[r²SCAN] Rh5 Ti1 (space group Cmmm): width of hyperbolic range = 0.00 eV, mean interband ε2 from 800 to 2500 nm = 80
[r²SCAN] As2 In1 Ni7 (space group I4/mmm): width of hyperbolic range = 0.00 eV, mean interband ε2 from 800 to 2500 nm = 47
[r²SCAN] Mg1 Pd3 (space group Pmmn): width of hyperbolic range = 0.00 eV, mean interband ε2 from 800 to 2500 nm = 40
[r²SCAN] Sr2MgAu4Al3 (space group P-4m2): width of hyperbolic range = 0.00 eV, mean interband ε2 from 800 to 2500 nm = 42
[r²SCAN] Rh5 Sc4 Zn1 (space group P4/mmm): width of hyperbolic range = 0.00 eV, mean interband ε2 from 800 to 2500 nm = 43
[r²SCAN] NiPd4Zn5 (space group P4/mmm): width of hyperbolic range = 0.00 eV, mean interband ε2 from 800 to 2500 nm = 18
[r2SCAN+rVV10] La3SbSe2 (space group Immm): width of hyperbolic range = 0.00 eV, mean interband ε2 from 800 to 2500 nm = 1.9
[r²SCAN] Y2RhPdGa4 (space group Amm2): width of hyperbolic range = 0.00 eV, mean interband ε2 from 800 to 2500 nm = 26